DFT results

- Cd₂Ga₃MgSc₆ (space group C2/m, monoclinic): HSE06 computed band gap 0.00 eV
- Cd₂InO₆Sb (space group R3, rhombohedral): PBEsol hole mass (harmonic mean over directions) 2.269 m_e, shear modulus (Hill average) 63.48 GPa, Young's modulus (Hill average) 167.6 GPa, elastic constant C11 280.0 GPa, elastic constant C12 144.3 GPa
- Nb6NiGa (space group Pm-3): SevenNet-0 (machine-learned potential) bulk modulus 165 GPa
- Mn₃RuTi₄ (space group Pmmm, orthorhombic), -0.8% biaxial strain in the (001) plane: PBEsol longest distance from Ru to its first shell of neighbours 2.622 Å, strain normal to the (001) plane 0.824 %
- BaSb₂Zn (space group P4/nmm, tetragonal): TM (remark: doubtful: it includes the strain energy of another functional's geometry) formation energy -0.63 eV/atom
- Al₄MnPd₂ (space group R3̄m, rhombohedral), spins alternating (10-10) planes: PBEsol density of states within about 0.4 eV of the Fermi level 0.558 states/eV per atom, largest spin moment on one atom 2.000 μB, energy relative to the ferromagnetic start 37.72 meV per Mn atom
- AgScSeTe (space group R3m): LDA formation energy -0.80 eV/atom
- MnMoRuZn (space group F4̄3m, cubic): PBEsol density 9.993 g/cm³, mean distance to the nearest neighbour 2.578 Å, lattice constant a 5.953 Å, mean distance from the Ru site to its 8 nearest neighbours 2.578 Å